Calculated properties

Crystal & Symmetry & Method & Proportion of κ$_{lat}$ carried by interband phonon tunnelling at 300 K in HSE06 [%] & max/min LTC anisotropy at 300 K (DFT-HSE06 + BTE) & Lattice contribution to the thermal conductivity at 300 K, minimized over direction (Boltzmann equation, HSE06 hybrid functional) [W/(m K)] & Average frequency-normalised phonon broadening at 300 K at the HSE06 level [%] & HSE06-BTE ⟨κ$_{l}$⟩ at 300 K [W/(m K)] \\
\hline
rhombohedral Al$_{6}$Tl$_{4}$Na$_{4}$Si$_{6}$O$_{24}$BrF & R3 & Boltzmann equation in the hybrid HSE06 & 47 & 1.02 & 1.26 & 5.2 & 1.28 \\
Y3CuO6 & P-1 & Boltzmann equation in the hybrid HSE06 & 7.00 & 1.42 & 5.09 & 3.2 & 6.17 \\